Calculated properties

compound & space group & system & experiment & functional & remark & result \\
\hline
Mg$_2$Zn$_3$Se$_5$ & #119 & - & - & r2SCAN & - & softest optical mode frequency at q = 0 (negative if unstable) 45.67 cm^-1; mean electronic dielectric constant ε$_∞$ 5.431; isotropically averaged refractive index n(λ → ∞) 2.330 \\
Ni$_2$CuAl & #139 & +0.5% (001) biaxial strain & - & rev-vdW-DF2 & - & DOS near E$_F$ (about ±0.2 eV) 0.318 states/eV per atom; ⟨v$_F$⟩ 6.943 10⁵ m/s; E$_{strain}$ 0.177 meV/atom; mean in-plane normal stress in the tension-positive convention 0.684 GPa \\
MgSi$_2$ & #166 & - & - & r2SCAN & - & incompressibility 71 GPa \\
Al$_5$AsSb$_4$ & #160 & 1.5 GPa & - & HSE06 & without LO-TO splitting & highest-frequency Γ mode without LO–TO splitting 372 cm^-1 \\
Zr$_2$CN & #59 & - & - & r2SCAN & - & electron-phonon interaction constant lambda 0.397; electronic mean free path at T = 300 K 10.33 nm \\
pyrochlore Lu$_2$Ti$_2$O$_7$ & - & +1% strain along [001], no Poisson relaxation & - & DD-RSH-CAM & - & theoretical lowest direct band-gap energy E$_{dir}$ 5.479 eV \\
GaAlNP & Pmc21 & - & - & LDA & doubtful: it includes the strain energy of another functional's geometry & ΔH$_f$ -0.69 eV atom⁻¹ \\
D019 Mg$_3$Y & - & - & - & r2SCAN & - & DOS near E$_F$ (about ±0.2 eV) 0.757 states/eV per atom \\
Pb$_2$TeCl$_2$ & #166 & - & - & vdW-DF3-opt2 & - & softest optical mode frequency at q = 0 (negative if unstable) 42.23 cm^-1 \\
MgSiPSb & #24 & - & - & evGW@r2SCAN & - & theoretical lowest direct band-gap energy E$_{dir}$ 1.540 eV \\
LaAsO$_4$ & #141 & - & - & DD-RSH-CAM & - & theoretical band gap 8.22 eV \\
Zr$_3$Hf$_2$TiGe$_2$Si & #38 & - & - & rMS-RPBEl & - & ΔH$_f$ -0.78 eV atom⁻¹ \\
TaNbAsN & #7 & - & - & PBEsol+DMFT & - & maximum dynamically screened moment of a d shell in the paramagnetic state 0.000 μ_B; largest instantaneous d-shell magnetic moment 1.683 μ_B; mass enhancement factor 1.053 \\
RbKAuP & #40 & - & - & PBEsol & - & polycrystalline transverse sound velocity 1.375 km s⁻¹; elastic Debye temperature θ$_D$ 149.5 K \\
PbGe$_4$C & #156 & - & - & PET-MAD-S 1.6 (machine-learned potential) & - & softest optical mode frequency at q = 0 (negative if unstable) 31.86 cm^-1 \\
NaAlAsH & #186 & under uniaxial strain of +1% in the [11-20] direction & - & GW (G0W0 from r2SCAN) & - & theoretical lowest direct band-gap energy E$_{dir}$ 3.793 eV \\
IrCo$_7$ & #225 & - & - & r2SCAN & - & cell volume per atom 11.5 A^3/atom \\
W$_2$RuNi & #25 & under uniaxial strain of -1% in the [001] direction & - & r2SCAN & - & unit cell dimension a 2.763 Å; length of lattice vector b 4.346 Å; c-axis length 4.633 Å; D$_{calc}$ 15.74 g/cm³; mean NN distance 2.648 Å; shortest W–neighbor distance in the first coordination shell 2.634 Å \\
GaBNSb & #26 & - & - & PET-OMat-S (machine-learned potential) & - & softest optical mode frequency at q = 0 (negative if unstable) -109.3 cm^-1 \\
LaScRhSi$_2$ & #119 & - & - & r2SCAN-L & doubtful: it includes the strain energy of another functional's geometry & ΔH$_f$ -0.90 eV atom⁻¹ \\
AlRuGa & #47 & - & - & SOGGA & - & incompressibility 148 GPa \\
alpha-PbO2-type MgF$_2$ & - & - & MgF2 (P42/mnm): density 3.2 g/cm³ & r2SCAN & - & D$_{calc}$ 3.258 g/cm³; mean NN distance 1.958 Å; unit cell dimension a 4.564 Å; length of lattice vector b 5.534 Å; c-axis length 5.028 Å; shortest interatomic distance involving Mg 1.958 Å \\
rhombohedral ordered Ba0.5Sr0.5SeO4 & R-3 & - & - & HISS+SOC & - & incompressibility 43 GPa \\
SnBi$_2$Se$_2$Te$_2$ & #160 & - & - & rVV10 & - & softest optical mode frequency at q = 0 (negative if unstable) 29.41 cm^-1 \\